Calculated properties

compound  symmetry  method  mean atomic volume [Å³/atom]
BaPt2Si4  I4/mmm  DFT-r2SCAN  21.3
GaPd9Mn2  P4/mmm, no. 123  DFT-r2SCAN  14.8